Simulation summary

| crystal | space group | system | measured | theory | remark | computed VBM–CBM gap [eV] |
|---|---|---|---|---|---|---|
| TaMn4Al3 | P4/mmm | (110) surface, 6.3 Å film | - | HSE06 hybrid DFT | - | 0.0 |
| Li4OCl2 | #139 | - | - | CAM-B3LYP | - | 10.0 |
| La2Pt6Zn | #164 | (0001) surface plane, 12.1 Å film | - | DFT (PBEsol) | - | 0.0 |
| Ga2AlB2P5 | #8 | (010) surface plane, 5.3 Å film | - | MS1 | - | 0.3 |
| Ag3CuIn3 | #194 | (10-11) surface plane, 7.6 Å film | - | HSE06 hybrid DFT | - | 0.0 |
| SrTl | #221 | (110) surface plane, 8.5 Å film | - | r2SCAN+D3(BJ) | - | 0.0 |
| SrAg2Te2 | C2/c | - | - | HSE06 hybrid DFT | - | 1.8 |
| Cd3HgS2Se2 | #160 | (11-20) surface plane, 10.5 Å film | - | HSE12 | - | 2.2 |
| Ta5Rh4Pt | #123 | (101) surface plane, 5.6 Å film | - | DFT (PBEsol) | - | 0.0 |
| ordered Rb2S0.5Se0.5 | #166 | - | - | HSE06 hybrid DFT | - | 2.7 |
| Hf10Ga6C | #162 | (10-11) surface plane, 8.7 Å film | - | DFT (PBEsol) | - | 0.0 |
| Ti2Ru3Sb2 | #160 | (11-20) surface plane, 4.4 Å film | - | DFT (PBEsol) | doubtful: the gap is so narrow that the bands may be crossed or inverted | 0.1 |
| Sc4Ag2ZnGa | #166 | - | - | HSE06 hybrid DFT | - | 0.0 |
| Ta8Zn | - | (110) film, about 14 Å thick | - | HISS | - | 0.0 |
| LaPd2GeSb | #129 | (110) surface plane, 4.5 Å film | - | DFT (PBEsol) | - | 0.0 |
| theta-Al2O3 | C2/m | - | band gap = 7.4 eV (θ) | r2SCAN meta-GGA | - | 5.6 |
| Co2Si3 | #164 | (0001) surface plane, 18.5 Å film | - | HLE17 | - | 0.0 |
| Cs2ZnSi | #63 | (010) surface plane, 19.4 Å film | - | HSE12s | - | 0.0 |
| Ti5NbCo6 | #71 | - | - | HSE06 hybrid DFT | - | 0.0 |
| SrAg2InGa | #44 | - | - | HSE06 hybrid DFT | - | 0.0 |
| LaNi3Si2 | #194 | (10-10) surface plane, 3.4 Å film | - | r2SCAN meta-GGA | - | 0.0 |
| LaPt2Ge | #62 | (100) surface plane, 11.4 Å film | - | HISS | - | 0.0 |
| NiCo2Ge2 | #187 | - | - | HSE06 hybrid DFT | not the ground state | 0.0 |
| Sc2O3 | #167 | - | Sc2O3 (Ia-3): band gap = 6.0 eV (approximate) | MN15 | - | 7.9 |